The (10-10) surface of Zr3PtCu2Al3 (space group P-62m) (22.7 Å film) was studied in r²SCAN, where its surface energy σ equals 2.22 J/m².